First-principles data

| Crystal | Case | Functional | Remark | ¹⁷O quadrupolar coupling constant C_Q [MHz] | Electric field gradient asymmetry parameter |
|---|---|---|---|---|---|
| InGaZnO4 (amorphous, quench rate = 3 K/ps) | O atom (bonded to 3 Ga; 3.20 Å from the defect) at an O vacancy (charge +2; the missing O was bonded to 2 In, 1 Ga and 1 Zn; nearest metals In at 2.4 Å, In at 2.5 Å, Zn at 2.5 Å, Ga at 2.9 Å and Ga at 3.4 Å) | DFT-r2SCAN | such values missed their lab check; a learned potential made the glass | 6.09 | 0.42 |